{"formula": "Zn9In(CN2)10", "sg": "P1, triclinic", "case": "spin polarisation off", "xc": "DFT (r2SCAN)", "calculated band gap [eV]": 2.1}